Relaxed structures from a DFT study of Ge on Ga's site near the interface of amorphous Al2O3 on amorphous InGaZnO4

They can include metastable forms and reference structures, such as a clean host or a free molecule. Learned potentials proposed many of the starting structures, and made any amorphous part.

A periodic cell (Al52Ga19GeIn20O158Zn20, charge +1), relaxed in HSE06:
270
Lattice="11 0 0 0 11 0 0 0 25.6374" pbc="T T T"
Ge 8.314 3.76 0.178
O 7.568 9.364 0.23
O 0.256 9.854 0.222
In 2.612 3.921 0.511
Zn 3.541 0.492 0.708
O 5.693 7.177 0.656
Zn 6.561 10.815 0.827
O 8.914 5.287 1.007
Ga 5.683 5.301 1.11
In 10.954 6.073 1.1
In 3.575 7.505 1.099
O 1.385 7.644 1.091
In 9.409 9.022 1.088
O 5.828 3.201 1.165
O 3.832 5.381 1.313
O 8.99 2.748 1.491
O 3.007 2.178 1.635
Zn 10.957 2.813 1.611
O 3.309 9.718 1.591
O 0.291 0.897 1.694
Zn 1.44 9.568 1.821
O 5.415 0.309 2.221
O 0.836 4.423 2.184
O 9.682 7.424 2.501
Ga 5.779 2.067 2.553
O 8.801 10.411 2.614
O 6.383 5.557 2.88
Zn 8.42 5.75 2.889
Ga 10.369 0.227 3.118
O 4.345 7.69 3.114
Ga 2.863 1.973 3.445
Zn 8.791 2.806 3.469
O 0.411 9.651 3.489
In 4.279 9.856 3.5
O 7.155 1.864 3.739
O 1.13 6.666 3.695
O 4.611 2.637 3.891
Ga 10.776 7.876 3.939
Zn 5.005 4.67 4.03
Ga 1.321 4.813 3.965
O 2.879 0.298 4.139
O 9.206 4.51 4.206
Zn 2.937 7.064 4.316
In 6.085 7.375 4.306
O 6.138 9.449 4.335
O 10.048 1.496 4.369
O 1.649 2.948 4.362
In 7.603 10.899 4.437
O 3.197 5.124 4.575
Zn 1.602 10.082 5.026
O 7.937 6.948 5.068
O 3.028 8.793 5.17
Ga 5.68 2.346 5.534
O 6.188 4.134 5.525
Zn 0.067 2.723 5.625
O 10.691 8.041 5.727
O 0.775 4.797 5.849
In 8.233 5.014 5.934
O 8.911 10.151 5.865
O 6.649 0.913 6.08
O 5.098 6.791 6.103
In 2.72 3.94 6.329
O 4.094 2.24 6.557
Zn 0.306 6.449 6.694
In 8.752 8.207 6.692
O 0.971 10.639 6.786
In 3.957 8.247 6.969
Zn 2.749 0.827 7.09
O 9.716 2.459 7.135
In 9.934 0.353 7.197
O 1.448 2.447 7.167
Zn 5.614 5.331 7.378
O 9.424 6.24 7.365
O 4.231 10.327 7.366
O 1.831 7.543 7.6
O 7.436 4.427 7.776
O 7.034 8.783 7.824
In 6.394 10.809 7.806
O 3.942 4.441 7.944
Ga 0.919 9.135 7.883
In 8.03 2.561 8.544
Ga 4.338 2.681 8.517
O 10.188 8.913 8.481
O 8.351 0.365 8.577
O 6.02 1.901 8.659
In 0.221 3.033 8.77
Zn 8.542 5.534 9
O 3.293 1.128 9.081
O 4.229 8.265 9.078
O 10.868 0.982 9.33
O 5.911 6.05 9.282
Ga 3.881 10.156 9.256
O 1.983 9.685 9.357
O 9.446 3.835 9.632
Zn 2.263 7.514 9.588
In 6.316 8.091 9.648
O 5.641 10.4 9.932
Zn 1.601 0.488 9.988
O 1.598 3.922 10.01
Ga 9.983 7.976 10.108
O 8.322 7.094 10.212
O 4.458 3.401 10.358
Ga 4.694 5.256 10.381
O 0.463 6.959 10.42
In 9.322 0.248 10.557
Zn 5.988 1.396 10.573
O 7.919 1.799 10.721
O 3.196 6.365 10.797
Ga 2.798 3.031 11.162
O 9.735 9.383 11.335
O 2.064 1.417 11.578
In 1.181 5.362 11.633
In 9.146 3.125 11.701
O 3.434 9.321 11.811
O 5.412 5.894 12.039
Zn 7.507 6.398 11.989
Ga 4.236 7.484 11.991
O 5.943 8.413 11.99
O 5.195 1.223 12.285
O 10.956 3.702 12.31
Zn 5.079 10.306 12.285
O 10.075 1.034 12.502
O 2.79 4.208 12.548
O 8.101 4.681 12.487
Ga 0.883 1.265 12.946
Ga 9.819 8.946 13.153
O 8.324 7.791 13.283
Ga 2.313 9.112 13.283
Zn 4.329 4.854 13.443
O 0.561 8.297 13.438
O 3.254 7.358 13.515
Ga 5.96 2.029 13.698
O 0.568 5.647 13.666
O 7.819 2.219 13.789
Ga 6.704 8.465 13.814
O 1.546 10.772 13.804
O 5.875 3.831 14.037
Al 0.061 4.022 14.107
Al 7.733 4.1 14.106
O 6.288 10.219 14.065
O 0.82 2.41 14.34
O 9.541 10.005 14.631
Al 0.655 7.018 14.679
In 9.308 1.107 14.791
O 9.423 3.845 14.872
O 7.458 5.611 15.084
O 3.12 9.267 15.074
O 5.731 7.63 15.239
O 4.124 5.716 15.344
Al 3.643 7.538 15.322
O 5.338 1.468 15.384
Al 1.95 10.493 15.534
O 10.226 7.299 15.661
Al 6.2 10.951 15.669
O 3.07 3.407 15.78
Al 5.816 5.736 15.843
O 1.987 6.795 15.767
O 0.689 4.268 16.01
Al 8.655 6.544 16.048
Al 1.401 2.524 16.06
Al 2.463 5.059 16.072
O 7.831 0.362 16.227
Al 9.853 9.04 16.153
O 2.254 1.009 16.28
O 8.178 8.289 16.344
O 0.534 9.714 16.313
Al 4.609 2.797 16.382
O 10.511 1.895 16.502
Al 9.803 3.597 16.674
O 5.74 4.143 16.78
O 5.552 9.779 16.799
Al 6.515 8.243 16.937
O 8.95 5.194 17.201
O 8.071 2.868 17.267
O 3.971 7.7 17.292
O 6.649 6.42 17.384
Al 7.274 4.394 17.616
O 2.793 10.228 17.739
Al 7.897 1.202 17.774
O 2.517 5.215 17.849
O 4.309 1.984 17.904
Al 4.223 9.339 17.861
O 1.552 2.597 18.03
Al 1.061 9.643 18.005
Al 2.67 1.09 18.117
Al 2.732 6.893 18.302
O 10.167 9.149 18.38
O 10.355 3.562 18.478
O 1.386 8 18.491
Al 10.893 1.808 18.598
O 6.488 0.576 18.653
O 9.319 0.851 18.749
Al 1.166 4.309 18.661
O 6.723 8.528 18.721
O 0.869 0.216 18.805
O 0.163 5.796 18.913
Al 7.22 6.825 19.147
Al 9.473 5.11 19.153
Al 10.715 7.51 19.159
O 7.481 4.824 19.323
O 8.971 6.906 19.264
Al 5.132 1.572 19.444
Al 9.504 10.317 19.589
O 4.573 9.402 19.659
Al 6.395 10.016 19.792
O 3.39 0.954 19.875
O 3.469 6.75 19.917
O 0.451 1.912 20.399
O 6 2.895 20.401
O 1.863 4.218 20.368
O 5.989 6.452 20.394
O 8.027 10.151 20.472
Al 0.973 0.21 20.688
Al 4.846 7.801 20.741
Al 6.214 4.693 20.8
O 2.114 9.803 20.846
O 5.641 0.439 20.911
O 9.785 4.787 20.87
O 0.125 7.646 20.882
Al 3.772 10.551 20.925
Al 2.939 5.477 21.029
O 10.46 10.357 21.029
Al 1.21 2.992 21.494
O 6.179 8.863 21.487
Al 10.978 5.985 21.603
Al 6.608 1.812 21.738
O 4.375 4.611 21.664
Al 1.688 8.21 21.736
O 3.601 8.177 22.018
O 1.734 6.272 22.053
Al 7.638 9.605 22.099
O 8.296 2.322 22.266
O 7.278 4.815 22.297
Al 9.07 4.164 22.405
O 0.994 0.466 22.51
O 2.622 2.509 22.552
O 0.107 3.712 22.63
O 3.872 10.968 22.732
Al 10.626 10.215 22.825
Al 4.125 3.374 22.912
O 9.085 9.059 22.945
O 9.862 6.046 22.962
O 7.125 0.104 23.086
O 5.583 2.366 23.088
Al 2.448 0.862 23.311
O 0.779 8.838 23.252
O 5.141 6.484 23.645
Al 4.167 7.898 23.641
Al 6.666 5.724 23.687
Al 9.325 7.472 23.74
Al 5.379 10.844 23.67
Al 8.443 1.327 23.753
O 9.937 0.431 24.135
O 7.644 7.133 24.171
O 5.385 9.142 24.225
Al 0.093 3.856 24.345
O 9.299 3.86 24.317
O 4.091 3.464 24.682
O 2.846 8.014 24.759
O 2.134 0.5 24.965
Al 5.712 2.603 25.022
Al 1.056 8.357 24.994
O 7.526 2.137 25.056
O 6.743 4.636 25.149
Al 6.545 8.127 25.13
O 5.242 0.774 25.187
O 1.056 5.041 25.191
O 10.277 7.622 25.224
O 0.49 2.482 25.329
Al 0.397 0.676 25.477

A periodic cell (Al52Ga19GeIn20O158Zn20, net moment 1 μB), relaxed in HSE06:
270
Lattice="11 0 0 0 11 0 0 0 25.6374" pbc="T T T"
Ge 8.341 3.77 0.13
O 7.581 9.39 0.22
O 0.274 9.877 0.193
In 2.616 3.936 0.506
O 5.699 7.177 0.626
Zn 3.571 0.507 0.726
O 8.935 5.297 0.944
Zn 6.608 10.838 0.879
O 5.821 3.218 1.147
Ga 5.688 5.301 1.102
In 10.97 6.097 1.124
In 3.582 7.522 1.093
O 1.39 7.671 1.082
In 9.429 9.042 1.074
O 3.837 5.399 1.292
O 9.011 2.765 1.448
O 3.012 2.199 1.632
Zn 10.972 2.834 1.583
O 3.317 9.726 1.585
O 0.295 0.921 1.664
Zn 1.447 9.592 1.813
O 5.397 0.338 2.21
O 0.851 4.43 2.176
Ga 5.773 2.095 2.55
O 9.677 7.433 2.483
O 8.789 10.45 2.565
O 6.392 5.559 2.858
Zn 8.416 5.763 2.851
Ga 10.364 0.25 3.09
O 4.349 7.696 3.105
Ga 2.861 1.992 3.444
Zn 8.802 2.826 3.438
O 0.395 9.667 3.465
In 4.272 9.867 3.504
O 7.17 1.881 3.703
O 1.121 6.678 3.662
O 4.609 2.657 3.889
Ga 10.765 7.886 3.933
Zn 5.004 4.698 4.03
Ga 1.315 4.826 3.963
O 2.864 0.31 4.12
O 9.214 4.534 4.167
O 10.049 1.519 4.339
Zn 2.929 7.08 4.303
In 6.092 7.395 4.309
O 6.144 9.47 4.307
O 1.646 2.963 4.359
In 7.605 10.925 4.428
O 3.191 5.143 4.569
Zn 1.586 10.094 5.016
O 7.948 6.964 5.055
O 3.022 8.808 5.157
Ga 5.667 2.37 5.539
O 6.188 4.151 5.513
Zn 0.064 2.733 5.617
O 10.703 8.059 5.72
O 0.768 4.817 5.837
O 8.913 10.163 5.844
In 8.246 5.024 5.914
O 6.641 0.933 6.065
O 5.098 6.805 6.099
In 2.712 3.968 6.334
O 4.082 2.259 6.555
Zn 0.306 6.464 6.701
In 8.75 8.221 6.684
O 0.975 10.655 6.782
In 3.946 8.256 6.967
Zn 2.733 0.842 7.085
O 9.708 2.476 7.12
In 9.928 0.368 7.184
O 1.441 2.468 7.161
Zn 5.618 5.344 7.372
O 9.427 6.252 7.357
O 4.229 10.342 7.366
O 1.832 7.552 7.601
O 7.434 4.44 7.759
O 7.027 8.802 7.819
In 6.385 10.826 7.8
Ga 0.917 9.147 7.875
O 3.941 4.457 7.954
In 8.022 2.572 8.527
Ga 4.326 2.691 8.514
O 10.185 8.915 8.472
O 8.341 0.379 8.569
O 6.009 1.91 8.652
In 0.214 3.046 8.763
Zn 8.539 5.543 8.984
O 3.272 1.147 9.08
O 4.224 8.278 9.084
O 10.854 1.002 9.346
O 5.907 6.05 9.284
Ga 3.87 10.172 9.251
O 1.976 9.694 9.358
O 9.437 3.847 9.626
Zn 2.258 7.53 9.593
In 6.314 8.092 9.635
Zn 1.584 0.495 9.99
O 1.605 3.903 10.019
O 5.608 10.428 9.966
Ga 9.982 7.968 10.089
O 8.318 7.09 10.212
O 4.464 3.395 10.364
Ga 4.685 5.255 10.374
O 0.464 6.955 10.424
In 9.303 0.249 10.553
Zn 5.97 1.434 10.577
O 7.907 1.806 10.729
O 3.189 6.365 10.799
Ga 2.803 3.006 11.169
O 9.742 9.378 11.319
O 2.066 1.393 11.598
In 1.191 5.349 11.622
In 9.142 3.14 11.679
O 3.412 9.315 11.828
O 5.405 5.893 12.039
Zn 7.493 6.386 11.973
Ga 4.223 7.484 11.993
O 5.924 8.417 12.001
Zn 5.081 10.31 12.223
O 5.18 1.229 12.298
O 10.945 3.704 12.306
O 10.068 1.032 12.538
O 2.798 4.193 12.547
O 8.088 4.674 12.496
Ga 0.883 1.246 12.966
Ga 9.811 8.914 13.118
O 8.308 7.775 13.275
Ga 2.308 9.112 13.304
Zn 4.333 4.848 13.436
O 0.558 8.282 13.441
O 3.255 7.353 13.529
Ga 5.945 2.02 13.715
O 0.608 5.62 13.671
O 7.801 2.213 13.817
Ga 6.687 8.462 13.804
O 1.52 10.755 13.851
O 5.865 3.824 14.056
Al 0.06 4.009 14.099
Al 7.729 4.086 14.112
O 6.291 10.216 14.073
O 0.852 2.423 14.336
O 9.529 9.981 14.589
Al 0.665 6.996 14.669
In 9.302 1.087 14.771
O 9.428 3.851 14.873
O 7.451 5.59 15.098
O 3.096 9.246 15.104
O 5.734 7.62 15.249
Al 3.639 7.522 15.331
O 5.339 1.456 15.408
O 4.12 5.703 15.352
O 10.215 7.266 15.623
Al 1.921 10.461 15.585
Al 6.203 10.937 15.676
O 3.066 3.39 15.801
O 1.981 6.782 15.778
Al 5.811 5.719 15.854
O 0.685 4.254 16.043
Al 1.392 2.509 16.066
Al 2.461 5.046 16.076
Al 8.655 6.513 16.056
Al 9.838 9.006 16.068
O 7.842 0.329 16.232
O 2.232 0.99 16.302
Al 4.601 2.779 16.404
O 8.192 8.267 16.363
O 0.483 9.69 16.361
O 10.504 1.88 16.482
Al 9.802 3.58 16.675
O 5.729 4.128 16.804
O 5.547 9.766 16.807
Al 6.518 8.231 16.942
O 8.941 5.171 17.214
O 8.066 2.844 17.262
O 3.972 7.685 17.297
O 6.648 6.41 17.393
Al 7.275 4.367 17.624
O 2.755 10.191 17.74
Al 7.906 1.179 17.774
O 4.288 1.953 17.919
O 2.528 5.207 17.85
Al 4.205 9.328 17.854
O 1.542 2.583 18.048
Al 2.644 1.06 18.134
Al 1.014 9.605 18.064
Al 2.737 6.881 18.311
O 10.337 3.531 18.488
O 1.387 7.964 18.535
O 10.2 9.114 18.522
Al 10.893 1.801 18.633
Al 1.163 4.307 18.638
O 6.491 0.561 18.652
O 6.745 8.519 18.725
O 0.87 0.216 18.833
O 9.325 0.837 18.763
O 0.139 5.761 18.889
Al 9.469 5.074 19.192
Al 7.224 6.811 19.152
Al 10.716 7.46 19.241
O 7.468 4.789 19.334
O 8.964 6.862 19.318
Al 5.119 1.536 19.45
O 4.576 9.385 19.647
Al 9.508 10.315 19.632
Al 6.4 10.002 19.792
O 3.376 0.908 19.889
O 3.483 6.75 19.924
O 1.893 4.244 20.339
O 0.464 1.922 20.443
O 5.981 2.866 20.397
O 5.98 6.437 20.38
O 8.022 10.169 20.491
Al 0.979 0.209 20.719
Al 4.858 7.796 20.735
Al 6.172 4.673 20.778
O 2.082 9.774 20.846
O 5.637 0.412 20.908
O 9.777 4.706 20.909
Al 3.756 10.49 20.941
Al 2.967 5.484 21.036
O 0.143 7.507 20.957
O 10.457 10.373 21.072
Al 1.297 3.012 21.474
O 6.199 8.842 21.475
O 4.391 4.589 21.641
Al 6.599 1.781 21.728
Al 0.063 5.81 21.744
Al 1.681 8.173 21.753
O 3.624 8.239 21.999
O 1.83 6.279 22.12
Al 7.639 9.602 22.108
O 8.273 2.342 22.246
O 7.208 4.833 22.294
Al 8.926 4.209 22.397
O 1.014 0.456 22.54
O 2.681 2.466 22.511
O 0.395 3.97 22.612
O 3.886 10.945 22.74
Al 4.147 3.365 22.903
Al 10.632 10.214 22.853
O 9.805 6.007 22.985
O 9.086 9.06 22.955
O 7.133 0.115 23.076
O 5.591 2.348 23.085
Al 2.478 0.853 23.318
O 0.782 8.833 23.254
O 5.087 6.477 23.603
Al 4.164 7.924 23.628
Al 8.453 1.353 23.738
Al 6.618 5.754 23.688
Al 9.314 7.467 23.738
Al 5.392 10.855 23.682
O 9.939 0.453 24.126
O 7.617 7.154 24.149
O 9.335 3.796 24.233
O 5.4 9.148 24.213
Al 0.135 3.914 24.315
O 4.098 3.472 24.666
O 2.854 8.043 24.753
O 2.166 0.526 24.976
O 7.533 2.158 25.037
Al 5.716 2.606 25.019
Al 1.062 8.368 24.992
O 6.758 4.644 25.119
Al 6.558 8.159 25.139
O 5.264 0.782 25.194
O 1.06 5.087 25.211
O 10.278 7.635 25.212
O 0.52 2.515 25.278
Al 0.422 0.704 25.459
